Ni13Ga9 (#12), (31-1) surface plane, spin-unpolarized by r2SCAN meta-GGA -> surface formation energy 1.85 J/m2
Rb2SrBr4 (#55), (210) surface plane by r²SCAN+rVV10 -> surface formation energy 0.30 J/m2
Y4Se3S (#166), (01-15) surface plane by r2SCAN meta-GGA -> surface formation energy 0.69 J/m2
TaNbV2Ni2 (#38), (213) surface plane, spin-unpolarized by r2SCAN meta-GGA -> surface formation energy 2.79 J/m2
Ag2HgGeTe4 (#82), (101) surface plane by r2SCAN meta-GGA -> surface formation energy 0.23 J/m2
Sr5Bi3 (P63/mcm), (11-22) surface by r2SCAN meta-GGA -> surface formation energy 0.55 J/m2
NaScP2S6 (Fdd2), (100) surface by r2SCAN meta-GGA (remark: perhaps lowered by a distortion) -> surface formation energy 0.28 J/m2
BeGeSb2 (I-42d), (110) surface by r²SCAN+rVV10 -> surface formation energy 0.90 J/m2
LiAuS (#70), (101) surface plane by r²SCAN+rVV10 -> surface formation energy 0.69 J/m2
Mg5Pt10Si16 (F-43m), (331) surface by r2SCAN meta-GGA -> surface formation energy 1.28 J/m2
Y2Mn2Co15 (#166), (21-31) surface plane by r2SCAN meta-GGA -> surface formation energy 2.20 J/m2
Sr3Bi5 (#43), (001) surface plane by r2SCAN meta-GGA -> surface formation energy 0.35 J/m2